First-principles data

Formula; Symmetry; lab value; Method; Net moment [μB/atom]
TaIn5La3O14; P321; -; r²SCAN; 0.00
columbite-type magnesium metavanadate; Pbcn; -; HSE06; 0.00
ThMg2Si2; P-3m1; -; r²SCAN; 0.00
Rb2Mo3O10 (rubidium trimolybdate); C2/c; -; r²SCAN; 0.00
Ge3Te4; R-3m; -; r²SCAN; 0.00
RuCo3Ca6O12; R32; -; r2SCAN+U; 0.00
MnCo2Ge; Fm-3m; saturation moment per atom = 1.28 μB; r²SCAN; 1.25
LuYP2O8; I-4m2; -; r²SCAN; 0.00